[HSE] trigonal CoCs2S2F (P-3m1): calculated minimum vertical band gap = 2.211 eV, G_H = 32.57 GPa, E_VRH = 80.99 GPa, elastic stiffness c11 = 105.0 GPa, elastic stiffness c12 = 24.48 GPa, elastic stiffness c13 = 27.28 GPa
[HSE06+D3(BJ)] orthorhombic InSbS3 (Cmc21), uniaxial strain ε = -1.2% along [010]: calculated minimum vertical band gap = 1.735 eV, strain-induced change in total energy = 0.526 meV atom⁻¹, uniaxial stress (tension positive) = -0.661 GPa
[HSE] orthorhombic Mg2BaAs2 (Fddd), in the unit cell of BaMg2P2: calculated minimum vertical band gap = 1.406 eV
[MN12-SX] orthorhombic CdBa2O3 (Immm): calculated minimum vertical band gap = 3.267 eV